Relaxed structures from a DFT study of Mn on Hf's site in HfZrO4 (P21)

They can include metastable forms and reference structures, such as a clean host or a free molecule. Learned potentials proposed many of the starting structures, and made any amorphous part.

A periodic cell (Hf15MnO64Zr16, charge +3), relaxed in r2SCAN with forces of up to 0.14 eV/Å left:
96
Lattice="-0.0046 0 10.5321 10.0993 0 5.2652 -0.0023 10.1551 5.266" pbc="T T T"
O 0.036 1.068 0.858
O 2.054 0.53 1.956
Zr 1.218 2.522 2.47
O 2.896 3.244 3.316
O 0.072 1.277 3.699
O 5.234 1.274 3.856
O 0.208 6.477 3.894
O 0.224 3.849 4.039
O 7.885 0.744 4.546
O 2.799 0.796 4.521
O 2.837 5.871 4.534
Hf 3.881 2.551 5.1
Hf 6.229 0.012 5.423
Hf 1.173 5.11 5.437
O 7.247 3.252 5.971
O 2.231 3.351 5.953
O 2.179 8.509 5.983
O 4.855 1.245 6.434
O 4.905 6.327 6.46
O 4.883 3.783 6.684
O 2.206 5.878 7.149
O 2.172 0.737 7.226
O 7.238 0.74 7.159
O 7.27 5.83 7.168
Zr 6.246 2.533 7.735
Zr 1.172 2.578 7.689
Zr 6.287 7.611 7.749
Zr 1.167 7.595 7.849
Zr 3.88 5.077 8.037
Zr 8.949 5.092 8.068
Zr 3.9 10.133 8.094
O 2.873 3.254 8.646
O 7.917 3.32 8.606
O 2.886 8.338 8.633
O 8.008 8.34 8.66
O 4.985 1.254 9.128
O 5.247 6.343 9.114
O 0.185 6.347 9.162
O 0.19 3.844 9.308
O 5.28 3.826 9.32
O 5.259 8.887 9.325
O 0.157 8.878 9.447
O 7.762 0.814 9.778
O 2.847 5.808 9.815
O 7.94 5.856 9.833
O 2.293 0.593 9.93
Hf 8.909 2.561 10.312
Hf 3.911 7.571 10.346
Hf 3.942 2.668 10.373
Hf 8.938 7.661 10.427
Hf 6.166 0.012 10.703
Hf 1.184 5.024 10.677
Hf 6.277 5.093 10.682
Hf 1.197 10.122 10.706
O 2.211 3.219 11.232
O 7.244 3.288 11.238
O 2.296 8.392 11.273
O 7.288 8.402 11.29
O 9.914 1.23 11.549
O 4.718 1.25 11.712
O 4.877 6.345 11.734
O 9.918 6.367 11.764
O 4.864 3.821 11.91
O 9.898 3.819 11.903
O 4.899 8.867 11.926
O 9.967 8.866 12.057
O 7.146 0.76 12.438
O 2.187 5.758 12.424
O 7.218 5.804 12.445
Zr 6.221 2.579 13.002
Zr 1.279 7.542 12.973
Zr 6.256 7.6 13.009
Zr 8.862 0.029 13.24
Zr 3.874 10.084 13.209
Zr 3.89 5.086 13.338
Zr 8.924 5.1 13.326
Zr 8.837 10.085 13.372
O 7.872 3.328 13.907
O 7.937 8.304 13.942
O 2.871 8.358 13.95
O 10.008 1.457 14.067
O 5.23 6.36 14.41
O 5.216 3.826 14.595
O 5.25 8.882 14.589
O 0.228 9.185 14.923
O 7.896 5.839 15.099
Hf 8.925 2.527 15.529
Hf 3.951 7.577 15.625
Hf 8.916 7.578 15.706
Hf 6.264 5.034 15.98
Mn 1.237 9.996 16.179
O 7.295 8.455 16.56
O 9.942 6.281 17.004
O 9.905 3.681 17.19
O 4.85 8.854 17.199
O 10.002 8.839 17.332

A periodic cell (Hf15MnO64Zr16, charge +3, atomic moments summing to 2.1 μB), relaxed in r2SCAN with forces of up to 0.26 eV/Å left:
96
Lattice="-0.0046 0 10.5321 10.0993 0 5.2652 -0.0023 10.1551 5.266" pbc="T T T"
O 2.113 0.579 1.924
Zr 1.148 2.486 2.425
O 2.857 3.24 3.313
O 0.095 1.275 3.756
O 5.215 1.266 3.828
O 0.197 6.398 3.886
O 0.185 3.823 4.042
O 2.812 0.776 4.53
O 7.861 0.79 4.534
O 2.846 5.826 4.557
Hf 3.898 2.523 5.079
Hf 1.154 5.111 5.426
O 2.233 3.325 5.939
O 7.311 3.296 5.976
O 2.212 8.368 5.978
O 10.039 1.182 6.285
O 4.861 1.249 6.422
O 4.865 6.335 6.474
O 4.892 3.784 6.696
O 2.17 0.74 7.229
O 7.209 0.75 7.167
O 2.17 5.789 7.182
O 7.233 5.801 7.153
Zr 1.14 2.577 7.685
Zr 6.148 2.483 7.785
Zr 1.203 7.591 7.811
Zr 6.265 7.614 7.759
Zr 3.877 5.087 8.061
Zr 8.933 5.114 8.058
Zr 3.884 10.123 8.069
O 7.874 3.302 8.532
O 2.906 8.31 8.639
O 7.984 8.331 8.635
O 2.86 3.225 8.652
O 0.014 1.406 8.89
O 5.011 1.247 9.108
O 5.24 6.332 9.126
O 0.179 6.361 9.166
O 0.223 3.85 9.311
O 5.262 8.875 9.34
O 5.24 3.798 9.36
O 0.193 8.892 9.376
O 7.789 0.818 9.762
O 2.841 5.824 9.821
O 7.909 5.853 9.812
O 2.489 0.638 9.961
Hf 8.921 2.541 10.315
Hf 3.909 2.594 10.405
Hf 3.9 7.593 10.375
Hf 8.962 7.664 10.381
Hf 1.164 5.104 10.707
Hf 6.257 5.093 10.698
Hf 1.184 10.138 10.689
Hf 6.249 10.153 10.682
O 2.225 3.314 11.25
O 7.262 3.296 11.223
O 2.266 8.412 11.283
O 7.319 8.417 11.284
O 9.927 1.276 11.596
O 4.79 1.238 11.699
O 4.871 6.338 11.739
O 9.911 6.383 11.76
O 4.86 3.795 11.944
O 9.89 3.832 11.911
O 4.904 8.866 11.937
O 10.014 8.901 11.984
O 7.203 0.756 12.424
O 2.166 5.817 12.445
O 7.223 5.806 12.439
Zr 6.23 2.545 13.001
Zr 1.192 7.641 13.043
Zr 6.263 7.609 13.013
Zr 3.84 10.064 13.241
Zr 8.903 0.014 13.3
Zr 3.855 5.1 13.328
Zr 8.92 5.115 13.338
Zr 8.866 10.139 13.31
O 7.876 3.324 13.937
O 2.918 8.291 13.892
O 7.958 8.344 13.901
O 5.231 6.346 14.405
O 5.235 3.804 14.624
O 5.249 8.879 14.604
O 0.241 9.028 14.744
O 7.874 5.875 15.084
Hf 9.037 2.491 15.551
Hf 3.907 7.598 15.638
Hf 8.928 7.625 15.666
Hf 6.209 5.117 15.952
Hf 6.208 10.139 15.976
Mn 1.186 9.928 16.229
O 7.277 8.413 16.536
O 9.907 6.347 17.023
O 9.895 3.759 17.178
O 4.877 8.859 17.218
O 9.958 8.889 17.251

A periodic cell (Hf15MnO64Zr16, charge +1, atomic moments summing to 2.1 μB), relaxed in r2SCAN with forces of up to 0.45 eV/Å left:
96
Lattice="-0.0046 0 10.5321 10.0993 0 5.2652 -0.0023 10.1551 5.266" pbc="T T T"
O 2.098 0.558 1.906
Zr 1.174 2.506 2.417
O 2.88 3.217 3.309
O 0.116 1.285 3.776
O 5.209 1.265 3.825
O 0.192 6.401 3.873
O 0.2 3.83 4.05
O 2.81 0.759 4.535
O 7.851 0.781 4.525
O 2.845 5.815 4.557
Hf 3.86 2.538 5.077
Hf 6.236 0.01 5.415
Hf 1.164 5.091 5.431
O 2.207 3.309 5.949
O 7.252 3.274 5.97
O 2.212 8.345 5.967
O 9.992 1.193 6.316
O 4.848 1.248 6.423
O 4.877 6.327 6.456
O 4.873 3.79 6.686
O 7.213 0.743 7.171
O 2.168 5.788 7.191
O 7.232 5.806 7.172
O 2.167 0.733 7.252
Zr 6.228 2.534 7.729
Zr 1.158 2.589 7.714
Zr 6.269 7.611 7.741
Zr 1.219 7.585 7.802
Zr 8.888 0.009 8.055
Zr 3.878 5.071 8.053
Zr 8.932 5.096 8.062
Zr 3.884 10.13 8.065
O 2.875 3.235 8.639
O 7.911 3.299 8.607
O 2.913 8.309 8.628
O 7.982 8.333 8.626
O 0.008 1.419 8.92
O 5.049 1.259 9.113
O 5.236 6.34 9.112
O 0.185 6.366 9.154
O 5.247 3.812 9.34
O 0.187 3.857 9.333
O 5.257 8.881 9.341
O 0.191 8.899 9.387
O 7.815 0.798 9.776
O 2.841 5.826 9.826
O 7.911 5.859 9.821
O 2.512 0.658 9.941
Hf 8.915 2.558 10.328
Hf 3.886 2.616 10.383
Hf 3.893 7.592 10.371
Hf 8.954 7.655 10.372
Hf 6.204 0.003 10.705
Hf 1.172 5.079 10.712
Hf 6.259 5.085 10.689
Hf 1.176 10.143 10.707
O 2.213 3.314 11.249
O 7.249 3.293 11.231
O 2.259 8.404 11.27
O 7.313 8.414 11.27
O 9.92 1.269 11.621
O 4.763 1.237 11.688
O 4.877 6.338 11.72
O 9.915 6.382 11.75
O 4.869 3.8 11.924
O 9.895 3.835 11.92
O 4.909 8.869 11.944
O 10.021 8.905 11.99
O 7.189 0.753 12.426
O 7.223 5.805 12.438
O 2.167 5.82 12.451
Zr 6.241 2.559 13.009
Zr 1.217 7.631 13.037
Zr 6.261 7.602 13.014
Zr 8.905 0.036 13.31
Zr 3.853 5.071 13.322
Zr 8.921 5.108 13.336
Zr 3.867 10.088 13.257
O 7.889 3.329 13.892
O 2.927 8.299 13.884
O 7.966 8.342 13.886
O 5.223 6.337 14.378
O 5.214 3.808 14.604
O 5.258 8.878 14.609
O 0.226 9.033 14.759
O 7.881 5.87 15.09
Hf 8.948 2.517 15.591
Hf 3.904 7.58 15.623
Hf 8.931 7.62 15.662
Hf 6.245 5.046 15.962
Mn 1.145 9.914 16.24
O 7.284 8.417 16.522
O 9.91 6.345 17.01
O 9.907 3.773 17.201
O 4.882 8.862 17.215
O 9.966 8.889 17.271

A periodic cell (Hf15MnO64Zr16, charge -1, atomic moments summing to 3.9 μB), relaxed in r2SCAN with forces of up to 0.30 eV/Å left:
96
Lattice="-0.0046 0 10.5321 10.0993 0 5.2652 -0.0023 10.1551 5.266" pbc="T T T"
O 2.113 0.636 1.851
Zr 1.138 2.532 2.414
O 2.882 3.2 3.304
O 5.215 1.266 3.845
O 0.188 1.292 3.866
O 0.205 6.407 3.887
O 0.189 3.844 4.057
O 2.837 0.731 4.528
O 7.859 0.759 4.56
O 2.882 5.746 4.577
Hf 3.852 2.536 5.081
Hf 1.162 0.023 5.423
Hf 6.212 0.01 5.439
Hf 1.176 5.095 5.449
O 2.176 3.267 5.934
O 7.237 3.265 5.971
O 2.251 8.107 6.004
O 4.824 1.268 6.451
O 4.873 6.328 6.473
O 9.777 1.349 6.55
O 4.862 3.799 6.681
O 2.139 0.71 7.182
O 7.154 0.686 7.212
O 2.12 5.689 7.243
O 7.216 5.79 7.188
Zr 6.222 2.531 7.738
Zr 1.155 2.566 7.732
Zr 1.206 7.622 7.734
Zr 6.26 7.624 7.742
Zr 8.937 0.042 8.03
Zr 3.857 10.154 8.047
Zr 3.868 5.061 8.08
Zr 8.927 5.128 8.086
O 2.889 3.209 8.61
O 7.922 3.283 8.606
O 2.906 8.321 8.624
O 7.995 8.325 8.613
O 0.031 1.409 9.003
O 5.161 1.259 9.129
O 5.241 6.345 9.125
O 0.184 6.378 9.155
O 0.191 3.864 9.338
O 0.194 8.917 9.322
O 5.26 8.884 9.327
O 5.224 3.797 9.351
O 7.874 0.775 9.803
O 2.856 5.822 9.845
O 7.912 5.849 9.841
O 2.76 0.662 9.858
Hf 8.922 2.565 10.349
Hf 3.83 2.512 10.373
Hf 3.883 7.617 10.37
Hf 8.994 7.699 10.373
Hf 6.22 0.008 10.693
Hf 1.157 5.117 10.712
Hf 6.237 5.08 10.694
O 2.183 3.303 11.224
O 7.244 3.282 11.228
O 2.206 8.371 11.233
O 7.28 8.382 11.235
O 4.833 1.256 11.723
O 9.896 1.29 11.682
O 4.862 6.342 11.722
O 9.893 6.381 11.749
O 4.861 3.795 11.936
O 9.892 3.833 11.929
O 4.864 8.88 11.934
O 10.003 8.941 11.902
O 7.203 0.728 12.44
O 2.151 5.808 12.467
O 7.203 5.786 12.452
Zr 6.23 2.551 13.007
Zr 6.244 7.626 12.995
Zr 1.187 7.671 13.011
Zr 8.925 0.047 13.327
Zr 3.85 5.063 13.317
Zr 8.914 5.111 13.345
Zr 3.82 10.139 13.34
O 7.893 3.313 13.889
O 2.931 8.274 13.868
O 7.966 8.316 13.852
O 5.243 6.326 14.378
O 5.218 3.802 14.608
O 5.274 8.882 14.592
O 0.282 9.003 14.629
O 7.895 5.848 15.113
Hf 8.941 2.532 15.623
Hf 3.915 7.572 15.618
Hf 8.932 7.647 15.624
Hf 6.233 5.053 15.965
Mn 1.317 9.997 16.058
O 7.259 8.379 16.503
O 9.898 6.395 17.018
O 9.915 3.867 17.196
O 4.877 8.875 17.203
O 9.922 8.921 17.199

A periodic cell (Hf15MnO64Zr16, charge -3, atomic moments summing to 4 μB), relaxed in r2SCAN with forces of up to 0.23 eV/Å left:
96
Lattice="-0.0046 0 10.5321 10.0993 0 5.2652 -0.0023 10.1551 5.266" pbc="T T T"
O 2.329 0.952 1.895
Zr 1.189 2.574 2.419
Zr 3.839 0.001 2.786
O 2.889 3.282 3.363
O 5.222 1.268 3.85
O 0.241 1.295 3.864
O 0.194 6.357 3.882
O 0.184 3.839 4.075
O 2.869 0.726 4.584
O 7.868 0.744 4.567
O 2.879 5.772 4.576
Hf 3.871 2.542 5.089
Hf 1.167 0.012 5.413
Hf 1.189 5.086 5.458
O 2.19 3.252 5.95
O 7.254 3.268 5.96
O 2.207 8.153 5.952
O 4.843 1.278 6.465
O 9.858 1.325 6.533
O 4.859 6.338 6.467
O 4.871 3.802 6.681
O 2.129 0.688 7.186
O 7.191 0.687 7.189
O 2.148 5.706 7.218
O 7.198 5.774 7.2
Zr 1.17 2.544 7.745
Zr 6.239 2.527 7.733
Zr 6.212 7.629 7.739
Zr 1.155 7.684 7.691
Zr 8.993 0.022 8.018
Zr 3.834 0.019 8.106
Zr 3.853 5.071 8.085
Zr 8.918 5.104 8.079
O 2.903 3.227 8.597
O 7.946 3.247 8.597
O 2.919 8.331 8.629
O 7.918 8.31 8.605
O 0.042 1.386 9.011
O 5.267 1.264 9.118
O 5.235 6.34 9.135
O 0.159 6.381 9.164
O 0.207 3.855 9.342
O 0.157 8.911 9.336
O 5.264 8.884 9.324
O 5.229 3.796 9.362
O 2.888 0.761 9.793
O 7.918 0.754 9.814
O 2.847 5.84 9.841
O 7.893 5.796 9.833
Hf 3.817 2.476 10.38
Hf 8.942 2.546 10.352
Hf 3.868 7.636 10.36
Hf 8.947 7.646 10.354
Hf 6.247 0.008 10.679
Hf 1.151 5.147 10.71
Hf 6.216 5.067 10.708
Hf 6.213 10.15 10.713
O 7.267 3.278 11.229
O 2.216 3.394 11.216
O 2.172 8.349 11.227
O 7.191 8.32 11.203
O 4.924 1.276 11.703
O 9.912 1.278 11.685
O 4.842 6.341 11.724
O 9.89 6.316 11.729
O 9.912 3.801 11.946
O 9.736 8.804 11.895
O 4.839 8.89 11.925
O 4.892 3.804 11.977
O 7.227 0.706 12.444
O 2.136 5.815 12.479
O 7.201 5.78 12.462
Zr 6.247 2.536 13.007
Zr 6.225 7.637 12.984
Zr 1.151 7.683 13.029
Zr 8.94 0.01 13.342
Zr 3.849 5.082 13.324
Zr 8.928 5.103 13.338
O 7.924 3.289 13.884
O 2.916 8.296 13.857
O 7.905 8.318 13.889
O 5.237 6.337 14.385
O 0.166 8.895 14.529
O 5.246 3.803 14.617
O 5.251 8.892 14.587
O 7.891 5.821 15.114
Hf 8.961 2.516 15.631
Hf 3.877 7.597 15.62
Hf 8.909 7.641 15.616
Hf 6.226 5.061 15.973
Mn 1.274 10.033 16.126
O 7.229 8.351 16.505
O 9.873 6.396 17.035
O 9.909 3.865 17.18
O 4.85 8.89 17.187
O 9.89 8.915 17.165

A periodic cell (Hf15MnO64Zr16, charge -2, atomic moments summing to 4.8 μB), relaxed in r2SCAN with forces of up to 0.33 eV/Å left:
96
Lattice="-0.0046 0 10.5321 10.0993 0 5.2652 -0.0023 10.1551 5.266" pbc="T T T"
O 2.197 0.763 1.947
Zr 1.177 2.525 2.424
Zr 3.849 0.021 2.78
O 2.891 3.242 3.342
O 0.209 1.281 3.877
O 5.226 1.279 3.857
O 0.196 6.355 3.878
O 0.188 3.821 4.068
O 2.868 0.731 4.589
O 7.869 0.745 4.566
O 2.871 5.775 4.578
Hf 3.868 2.543 5.092
Hf 1.17 0.016 5.424
Hf 6.208 0.002 5.439
Hf 1.176 5.077 5.442
O 2.188 3.261 5.951
O 7.252 3.272 5.959
O 2.214 8.18 5.991
O 4.84 1.281 6.472
O 9.81 1.327 6.547
O 4.855 6.343 6.467
O 4.868 3.812 6.673
O 2.136 0.696 7.189
O 7.174 0.678 7.199
O 2.128 5.717 7.223
O 7.201 5.776 7.197
Zr 1.169 2.544 7.746
Zr 6.238 2.542 7.727
Zr 1.177 7.637 7.702
Zr 6.225 7.632 7.735
Zr 8.95 0.026 8.024
Zr 3.847 0.024 8.101
Zr 3.861 5.083 8.073
Zr 8.922 5.098 8.075
O 2.896 3.25 8.598
O 7.943 3.249 8.601
O 2.884 8.336 8.62
O 7.924 8.319 8.614
O 0.073 1.357 9.04
O 5.277 1.28 9.132
O 0.175 6.37 9.14
O 5.231 6.356 9.131
O 0.203 3.843 9.343
O 5.239 3.816 9.339
O 0.193 8.908 9.315
O 5.245 8.89 9.328
O 7.915 0.739 9.825
O 2.898 0.777 9.795
O 2.85 5.832 9.84
O 7.903 5.819 9.837
Hf 3.851 2.516 10.356
Hf 8.934 2.541 10.357
Hf 3.869 7.635 10.364
Hf 8.959 7.658 10.366
Hf 6.232 0.013 10.689
Hf 1.162 5.116 10.714
Hf 6.225 5.082 10.703
O 2.215 3.332 11.23
O 7.256 3.28 11.223
O 7.233 8.348 11.219
O 2.182 8.354 11.232
O 4.875 1.282 11.723
O 9.905 1.279 11.703
O 9.892 6.331 11.729
O 4.847 6.35 11.723
O 9.908 3.807 11.941
O 4.85 8.888 11.926
O 4.886 3.815 11.953
O 9.858 8.839 11.952
O 7.21 0.714 12.445
O 2.147 5.805 12.471
O 7.203 5.785 12.458
Zr 6.239 2.547 13.006
Zr 6.225 7.636 12.991
Zr 1.157 7.67 13.017
Zr 8.928 0.015 13.337
Zr 3.851 5.077 13.325
Zr 8.917 5.093 13.339
O 7.924 3.28 13.88
O 2.902 8.307 13.873
O 7.923 8.316 13.88
O 5.234 6.343 14.384
O 0.176 8.895 14.546
O 5.239 3.812 14.608
O 5.249 8.897 14.592
O 7.897 5.827 15.11
Hf 8.954 2.517 15.634
Hf 3.875 7.604 15.622
Hf 8.922 7.644 15.614
Hf 6.226 5.071 15.967
Mn 1.266 10.082 15.959
O 7.239 8.354 16.499
O 9.886 6.384 17.014
O 9.924 3.852 17.191
O 4.857 8.893 17.191
O 9.895 8.911 17.168

A periodic cell (Hf15MnO64Zr16, atomic moments summing to 2.9 μB), relaxed in r2SCAN with forces of up to 0.11 eV/Å left:
96
Lattice="-0.0046 0 10.5321 10.0993 0 5.2652 -0.0023 10.1551 5.266" pbc="T T T"
O 2.124 0.59 1.918
Zr 1.167 2.518 2.414
O 2.879 3.214 3.311
O 0.135 1.281 3.781
O 5.224 1.269 3.857
O 0.193 6.403 3.883
O 0.195 3.83 4.052
O 2.829 0.75 4.527
O 7.852 0.753 4.547
O 2.851 5.808 4.571
Hf 3.859 2.539 5.091
Hf 1.179 0.003 5.418
Hf 6.217 0.018 5.441
Hf 1.165 5.091 5.435
O 2.196 3.304 5.942
O 7.237 3.264 5.966
O 2.232 8.367 5.964
O 10.026 1.227 6.315
O 4.838 1.267 6.458
O 4.879 6.331 6.462
O 4.863 3.803 6.682
O 2.148 0.718 7.182
O 7.224 0.747 7.176
O 2.167 5.798 7.188
O 7.221 5.789 7.182
Zr 6.213 2.542 7.737
Zr 1.157 2.56 7.715
Zr 6.266 7.605 7.745
Zr 1.202 7.606 7.783
Zr 8.91 0.003 8.028
Zr 3.868 5.065 8.073
Zr 8.924 5.105 8.079
Zr 3.899 10.139 8.068
O 2.873 3.229 8.618
O 7.909 3.289 8.609
O 2.912 8.309 8.619
O 7.99 8.312 8.623
O 5.122 1.246 9.13
O 5.233 6.336 9.123
O 0.182 6.371 9.15
O 5.221 3.791 9.35
O 0.185 3.86 9.337
O 0.196 8.899 9.349
O 5.26 8.882 9.345
O 7.848 0.771 9.788
O 2.835 5.826 9.834
O 7.909 5.849 9.836
O 2.664 0.657 9.917
Hf 8.912 2.554 10.332
Hf 3.829 2.518 10.377
Hf 3.884 7.606 10.378
Hf 8.975 7.684 10.375
Hf 6.215 0.008 10.702
Hf 1.159 5.09 10.713
Hf 6.238 5.072 10.69
O 2.197 3.31 11.238
O 7.244 3.282 11.231
O 2.221 8.375 11.246
O 7.297 8.406 11.265
O 9.914 1.271 11.614
O 4.817 1.252 11.733
O 4.863 6.342 11.723
O 9.91 6.384 11.749
O 4.856 3.798 11.932
O 9.894 3.832 11.925
O 4.872 8.887 11.958
O 10.017 8.914 11.951
O 7.2 0.742 12.434
O 7.205 5.796 12.445
O 2.149 5.807 12.464
Zr 6.226 2.558 13.005
Zr 6.242 7.619 13.003
Zr 1.193 7.652 13.029
Zr 8.908 0.027 13.307
Zr 3.847 5.07 13.321
Zr 8.909 5.104 13.34
Zr 3.8 10.128 13.346
O 7.881 3.328 13.896
O 2.925 8.278 13.879
O 7.964 8.335 13.872
O 10.065 1.437 14.168
O 5.226 6.337 14.382
O 5.207 3.809 14.606
O 5.265 8.87 14.613
O 0.263 9.027 14.705
O 7.886 5.863 15.102
Hf 8.941 2.511 15.594
Hf 3.921 7.587 15.625
Hf 8.93 7.632 15.648
Hf 6.241 5.047 15.962
Mn 1.29 9.967 16.194
O 7.274 8.395 16.52
O 9.898 6.358 17.017
O 9.891 3.791 17.203
O 4.886 8.864 17.216
O 9.94 8.894 17.226

A periodic cell (Hf15MnO64Zr16, charge +2, atomic moments summing to 1.2 μB), relaxed in r2SCAN with forces of up to 0.23 eV/Å left:
96
Lattice="-0.0046 0 10.5321 10.0993 0 5.2652 -0.0023 10.1551 5.266" pbc="T T T"
O 2.096 0.56 1.927
Zr 1.131 2.481 2.437
O 2.851 3.238 3.28
O 0.098 1.273 3.771
O 5.203 1.27 3.821
O 0.195 6.4 3.879
O 0.204 3.819 4.059
O 2.802 0.776 4.529
O 7.849 0.783 4.525
O 2.842 5.826 4.549
Hf 3.894 2.523 5.078
Hf 6.242 0 5.41
Hf 1.16 5.104 5.427
O 2.23 3.316 5.943
O 7.247 3.277 5.969
O 2.197 8.361 5.966
O 10.019 1.188 6.291
O 4.856 1.245 6.418
O 4.876 6.324 6.463
O 4.862 3.782 6.692
O 2.174 0.742 7.245
O 7.218 0.743 7.162
O 2.176 5.798 7.179
O 7.232 5.804 7.177
Zr 6.242 2.536 7.722
Zr 1.132 2.569 7.707
Zr 6.271 7.611 7.747
Zr 1.209 7.596 7.797
Zr 3.884 5.092 8.053
Zr 8.93 5.093 8.067
Zr 3.883 10.124 8.064
O 7.922 3.293 8.602
O 2.91 8.304 8.631
O 7.982 8.334 8.636
O 2.85 3.237 8.674
O 5.042 1.26 9.104
O 5.238 6.344 9.121
O 0.189 6.363 9.159
O 0.201 3.849 9.342
O 5.265 3.815 9.329
O 5.254 8.882 9.337
O 0.189 8.895 9.384
O 7.806 0.798 9.776
O 2.845 5.819 9.823
O 7.918 5.852 9.823
O 2.475 0.655 9.958
Hf 8.904 2.552 10.33
Hf 3.958 2.607 10.374
Hf 3.894 7.592 10.37
Hf 8.958 7.66 10.379
Hf 1.156 5.111 10.7
Hf 6.267 5.093 10.693
Hf 1.181 10.135 10.706
O 2.248 3.3 11.248
O 7.244 3.294 11.232
O 2.259 8.4 11.274
O 7.309 8.408 11.275
O 9.927 1.265 11.612
O 4.778 1.236 11.691
O 4.876 6.34 11.73
O 9.913 6.379 11.755
O 4.862 3.801 11.922
O 9.9 3.831 11.921
O 4.904 8.868 11.94
O 10.003 8.901 11.989
O 7.189 0.754 12.427
O 2.17 5.811 12.439
O 7.22 5.805 12.444
Zr 6.249 2.557 13.008
Zr 1.209 7.633 13.043
Zr 6.257 7.607 13.015
Zr 3.868 10.082 13.245
Zr 8.901 0.026 13.305
Zr 3.867 5.102 13.323
Zr 8.919 5.109 13.336
Zr 8.872 10.142 13.321
O 7.894 3.33 13.894
O 2.919 8.314 13.893
O 7.961 8.336 13.895
O 10.09 1.419 14.173
O 5.226 6.349 14.393
O 5.205 3.814 14.598
O 5.254 8.883 14.605
O 0.229 9.037 14.755
O 7.886 5.866 15.095
Hf 8.937 2.516 15.58
Hf 3.908 7.588 15.63
Hf 8.926 7.619 15.665
Hf 6.246 5.05 15.967
Hf 6.21 10.146 15.972
Mn 1.166 9.937 16.227
O 7.285 8.417 16.533
O 9.909 6.344 17.015
O 9.918 3.762 17.197
O 4.875 8.855 17.211
O 9.968 8.882 17.271

A periodic cell (Hf15MnO64Zr16, charge -3, atomic moments summing to 4.1 μB), relaxed in r2SCAN with forces of up to 0.15 eV/Å left:
96
Lattice="-0.0046 0 10.5321 10.0993 0 5.2652 -0.0023 10.1551 5.266" pbc="T T T"
O 2.196 0.76 1.922
Zr 1.181 2.513 2.438
Zr 3.846 0.021 2.772
O 2.887 3.234 3.366
O 5.214 1.274 3.846
O 0.208 1.263 3.877
O 0.202 6.334 3.888
O 0.191 3.799 4.112
O 2.868 0.719 4.578
O 7.838 0.732 4.569
O 2.878 5.742 4.611
Hf 3.878 2.53 5.111
Hf 1.195 5.03 5.492
O 2.208 3.215 6.001
O 7.254 3.269 5.992
O 2.216 8.171 6.001
O 4.877 1.305 6.466
O 4.883 6.365 6.476
O 9.799 1.322 6.559
O 4.877 3.83 6.697
O 2.138 0.616 7.159
O 7.171 0.663 7.221
O 2.153 5.75 7.229
O 7.213 5.772 7.215
Zr 6.232 2.531 7.744
Zr 1.182 7.628 7.7
Zr 6.244 7.636 7.738
Zr 1.296 2.411 7.854
Zr 8.946 0.006 8.031
Zr 3.89 5.14 8.079
Zr 8.925 5.076 8.098
O 7.952 3.23 8.62
O 2.904 3.405 8.618
O 2.902 8.331 8.616
O 7.943 8.294 8.621
O 0.19 6.339 9.145
O 5.234 1.27 9.173
O 5.261 6.372 9.157
O 5.27 3.824 9.348
O 0.205 8.887 9.305
O 5.258 8.896 9.316
O 0.2 3.807 9.411
O 2.63 1.105 9.596
O 7.904 0.728 9.829
O 7.916 5.805 9.856
O 2.867 5.855 9.863
Hf 3.844 2.573 10.341
Hf 8.95 2.516 10.392
Hf 3.88 7.646 10.378
Hf 8.982 7.646 10.37
Hf 6.197 0.01 10.683
Hf 1.176 5.108 10.724
Hf 6.243 5.083 10.73
Hf 1.168 10.148 10.682
Hf 6.19 10.152 10.718
O 7.273 3.274 11.245
O 2.17 8.324 11.221
O 7.25 8.341 11.22
O 2.242 3.37 11.28
O 9.909 1.238 11.702
O 4.82 1.29 11.712
O 9.898 6.308 11.74
O 4.859 6.353 11.737
O 9.872 8.835 11.943
O 4.846 8.888 11.911
O 4.903 3.828 11.975
O 9.956 3.761 12.011
O 7.18 0.708 12.443
O 2.15 5.803 12.49
O 7.223 5.76 12.478
Zr 6.23 2.547 13.017
Zr 6.237 7.624 12.98
Zr 1.141 7.65 13.011
Zr 8.947 5.046 13.347
Zr 3.841 5.075 13.353
Zr 3.822 10.096 13.467
O 7.9 3.275 13.906
O 2.908 8.246 13.868
O 7.969 8.279 13.863
O 10.082 1.343 14.287
O 5.234 6.319 14.394
O 5.373 8.83 14.548
O 0.19 8.888 14.535
O 5.242 3.796 14.631
O 7.905 5.81 15.129
Hf 8.937 2.493 15.645
Hf 3.892 7.635 15.617
Hf 8.922 7.622 15.608
Hf 6.229 5.066 15.979
Mn 1.316 10.05 15.962
O 7.259 8.355 16.509
O 9.893 6.366 17.02
O 9.941 3.842 17.236
O 4.882 8.898 17.19
O 9.886 8.888 17.154
Zr 8.903 10.147 18.581
